First-principles data

Crystal; Space group; Functional; Energy of mixing from WMoRuNi and WNbRuNi in the Pmmm structure [meV/atom]
W₃NbMo₂Ru₃Ni₃; P1̄, #2; HSE06; -5.108